* Bi2LuO4F (C2/m): r²SCAN ρ_calc 9.745 g/cc, average distance from each atom to its closest neighbor 2.297 angstrom, unit-cell parameter a 10.80 angstrom, b-axis length 3.458 angstrom, c lattice constant 6.792 angstrom, interaxial angle β in the conventional cell 114.7 °
* orthorhombic In3 Pd1 Pt2 Zn3 Zr3 (Imm2): r²SCAN ρ_calc 10.16 g/cc, average distance from each atom to its closest neighbor 2.821 angstrom, unit-cell parameter a 4.649 angstrom, b-axis length 13.96 angstrom, c lattice constant 6.606 angstrom, average bond length from Pt to its 8 closest atoms 2.849 angstrom